Task: estimate the DFT-r2SCAN result for the (1 1 2) facet of Ga3 O6 Sc1 (No. 33).
Answer: surface energy 1.38 J/m²

Q: What does DFT-r2SCAN give for the (1 1 0) facet of Ca1 O4 Sc2 (No. 63)?
A: The surface energy is 1.38 J/m².